{"compound": "AgAl2CuS3Te", "space_group": "P1, no. 1", "method": "DD-RSH-CAM", "computed bandgap [eV]": 2.74}
{"compound": "CaVO3", "system": "(100) film, about 8 Å thick, with Se for the outermost O", "method": "HSE06", "remark": "doubtful", "computed bandgap [eV]": 0.47}
{"compound": "(001) AgBa4Ge surface", "space_group": "C2/c, no. 15", "system": "9.2 Å thick layer", "method": "r2SCAN+SOC", "computed bandgap [eV]": 0.00}
{"compound": "K2Ir2TeSe3", "space_group": "Cm", "method": "PBEsol0", "computed bandgap [eV]": 2.35}
{"compound": "(100) Ge2Mg3 surface", "space_group": "P43212, no. 96", "system": "8.0 Å thick layer", "method": "TM", "computed bandgap [eV]": 0.00}
{"compound": "La2Se3", "space_group": "P21/m", "method": "GGA-PBEsol", "computed bandgap [eV]": 0.65, "expt.": "La2Se3 (I-43d): band gap 2.3 eV"}
{"compound": "LaAgS2O8", "space_group": "P-3m1", "method": "ωB97X", "computed bandgap [eV]": 10.53}
{"compound": "Cu2InSm", "space_group": "Fm-3m, no. 225", "method": "HSEsol", "remark": "not the ground state; doubtful", "computed bandgap [eV]": 0.00}
{"compound": "As4Ta3W", "space_group": "Cc, no. 9", "method": "GGA-PBEsol", "computed bandgap [eV]": 0.00}
{"compound": "Ge2ScY", "space_group": "Pmc21, no. 26", "method": "SOGGA", "computed bandgap [eV]": 0.00}
{"compound": "Zn2STe", "space_group": "I-42d", "method": "WC", "computed bandgap [eV]": 1.41, "expt.": "ZnS0.5Te0.5 (alloy): band gap 2.36 eV"}
{"compound": "(110) In3Pt2Sr surface", "space_group": "Cmcm, no. 63", "system": "13.5 Å thick layer", "method": "HSE06", "computed bandgap [eV]": 0.00}